With PBEsol, we obtain for Ni substituting for Co in TiFeCo4 in F-43m (1 in 16) (remark: doubtful) a substitution energy of -0.01 eV.